DFT results

At the transition-state theory on rev-vdW-DF2//r²SCAN+rVV10 level, MoO2Br2 adsorbed on a full inhibitor layer of bis(dimethylamino)dimethylsilane (bound by SiMe2(NMe2)2 → SiC4H12N* + C2H6N*; 1.1 per nm²) on TiN(100) (clean surface) (surface cell area 1.78 nm²) (remark: not checked against measurements; with estimated vibrations) shows an activation energy for molecular desorption from the Arrhenius equation at 400 °C of 3.31 eV, a log10(k_des/s⁻¹) for molecular desorption at 250 °C of -12.8, a log10(k_des/s⁻¹) for molecular desorption at 400 °C of -5.7 and a log10(k_des/s⁻¹) for molecular desorption at 550 °C of -1.2.

According to transition-state theory on r²SCAN+rVV10, one N2 molecule in amorphous-phase HfSiO4 (remark: not checked against measurements; a learned potential made the glass; uncertain by an order of magnitude or more; a real film may be far more permeable; in some cells what the saddle joins is unconfirmed, or the top is approximate, as no saddle converged) has a log10 permeability in mol/(m s Pa) at 25 °C (dilute-gas limit, median of 5 cells) of -46.1, a log10 permeability in mol/(m s Pa) at 200 °C (dilute-gas limit, median of 5 cells) of -34.7, a log10 permeability in mol/(m s Pa) at 400 °C (dilute-gas limit, median of 5 cells) of -28.9 and a log10 permeability in mol/(m s Pa) at 900 °C (dilute-gas limit, median of 5 cells) of -22.7.